With r2SCAN+rVV10, we obtain for a neutral F vacancy defect (next to 1 Al) in artroeite (H$_{2}$PbAlO$_{2}$F$_{3}$) (36-atom simulation cell, with respect to the elemental phases) (remark: doubtful: it includes the strain energy of another functional's geometry) a defect formation energy of 6.23 eV. With PET-OMat-S (machine-learned potential), we obtain for monoclinic NiCu$_{5}$Al$_{4}$ (Cm) an E$_{f}$ of -0.22 eV atom⁻¹. Calculations on the (10-10) surface of La3Rh2NiSn3 (P-62m) (12.9 Å film) with PBEsol+DMFT yield a largest persistent d-electron local moment in the paramagnet of 0.057 Bohr magnetons, a highest instantaneous on-site magnetic moment of the d electrons of 1.173 Bohr magnetons and a ratio of the quasiparticle effective mass to the band mass of 1.057. Calculations on the (010) surface plane of orthorhombic WCoPt (Imm2) (film 9.2 angstroms in thickness) with DFT-r2SCAN yield an avg. NN distance r$_{NN}$ of 2.597 Å, a film thickness measured between the outermost atomic centers of 7.499 Å and a shortest interatomic distance of 2.502 Å. Calculations on a freestanding sheet of orthorhombic CdSn$_{7}$O$_{8}$ (Pmm2) (layer number N = 1) with vdW-DF3-opt2 (remark: doubtful) yield a conduction band minimum below the vacuum level of 4.06 eV. With r2SCAN+D3(BJ), we obtain for a neutral Cl-on-Cu antisite in H4CuBO4Cl (P4/n) (44-atom cell, from the pure elements) (remark: doubtful) a defect formation energy of 5.40 eV. Calculations on the (110) surface plane of orthorhombic ScZr$_{2}$Bi (Cmcm) (film 8.3 angstroms in thickness) with DFT (LDA) yield a work function Φ of 3.75 eV. Calculations on Al3As2Sb (Pm) with DD-RSH-CAM yield a computed maximum bandgap in the neighbourhood of the Fermi energy of 1.615 eV and a computed energy gap between occupied and unoccupied states of 1.615 eV.